Computed values

ordered Hf0.5Zr0.5O2 (Pc, no. 7), complex of a La-on-Zr substitution and an Y-on-Hf substitution, polar orthorhombic phase, Hf and Zr in alternate (001) planes, charge -1, spin 1/2, about C1 symmetry, nucleus: Hf with 7 O at 2.01 to 2.34 Å, 2.06 Å from the atom with the most spin; DD-PBE0 on HSE06 geometries (remark: this charge is never the stable one; the isotropic part lacks core polarization); isotropic component of the ¹⁷⁷Hf hyperfine tensor: -23.4 MHz; ¹⁷⁷Hf dipolar HFC A_dip (A∥ = A_iso + 2A_dip): -0.99 MHz